| Formula | Space group | Method | Volume [Å³ per atom] |
|---|---|---|---|
| InScMgCl<sub>6</sub> | P-31c, No. 163 | r2SCAN+rVV10 | 27.6 |